beta-niobium subnitride, neutral V_N defect (site 2 of 2), 27-atom simulation cell, Nb-rich chemical potentials
functional: PET-OMAD-S (machine-learned potential)
formation energy: 0.9 eV